Computed values

DFT (PBE) run on Co2Ni2GeSi [P-6m2] finished: electronic density of states near the Fermi level (within about 0.2 eV) = 0.703 states/eV per atom, spin polarization near the Fermi level = -17.79 %, maximum atom-resolved spin moment = 0.349 Bohr magnetons
DFT (LDA) run on ReVAsP [P3m1], at 1.5 GPa finished: electronic density of states near the Fermi level (within about 0.2 eV) = 0.624 states/eV per atom, Fermi velocity averaged over the Fermi surface = 3.827 10⁵ m/s
DFT (r2SCAN) run on cubic Ni4N, -0.5% biaxial strain parallel to (110) finished: electronic density of states near the Fermi level (within about 0.2 eV) = 1.274 states/eV per atom, spin polarization near the Fermi level = -65.08 %, maximum atom-resolved spin moment = 0.761 Bohr magnetons
DFT (PBE) run on RuNi3Si4 [Pm], +0.5% biaxial strain parallel to (001) finished: electronic density of states near the Fermi level (within about 0.2 eV) = 0.234 states/eV per atom, total energy per atom referenced to zero strain = 0.610 meV per atom, mean in-plane stress σ∥ (positive = tensile) = 1.508 GPa
optB88-vdW run on L12 WCo3 finished: electronic density of states near the Fermi level (within about 0.2 eV) = 0.705 states/eV per atom, Fermi velocity averaged over the Fermi surface = 2.366 10⁵ m/s, spin polarization near the Fermi level = -13.55 %, shear modulus (VRH average) = 150.6 GPa, Hill Young's modulus EH = 382.8 GPa, elastic constant C11 = 423.9 GPa
DFT (PBE) run on VTiCN [R3m], uniaxial strain ε = -1.5% along [0001] finished: electronic density of states near the Fermi level (within about 0.2 eV) = 0.407 states/eV per atom, Fermi velocity averaged over the Fermi surface = 4.535 10⁵ m/s
DFT (PBEsol) run on PbTi2HfO6 [P4/mmm] finished: electronic density of states near the Fermi level (within about 0.2 eV) = 0.294 states/eV per atom
DFT (PBEsol) run on RuGeS4 [Cmmm], pressurized to 2.5 GPa finished: electronic density of states near the Fermi level (within about 0.2 eV) = 0.489 states/eV per atom
DFT (r2SCAN) run on MgGa3 [Pm-3m] finished: electronic density of states near the Fermi level (within about 0.2 eV) = 0.327 states/eV per atom, Fermi velocity averaged over the Fermi surface = 12.72 10⁵ m/s, shear modulus (VRH average) = 14.02 GPa, Hill Young's modulus EH = 38.80 GPa, elastic constant C11 = 74.91 GPa, elastic constant C12 = 46.18 GPa
DFT (r2SCAN) run on Si5C4Ge [R3m], pressurized to 2.5 GPa (remark: doubtful: the cell's symmetry or starting geometry may have kept it from a lower structure) finished: electronic density of states near the Fermi level (within about 0.2 eV) = 0.201 states/eV per atom
r2SCAN+rVV10 run on TiMoSSe3 [P3m1], on the lattice of WMoSSe3 finished: electronic density of states near the Fermi level (within about 0.2 eV) = 0.149 states/eV per atom
DFT (r2SCAN) run on Ca2CuO2Cl2 [I4/mmm] finished: electronic density of states near the Fermi level (within about 0.2 eV) = 0.119 states/eV per atom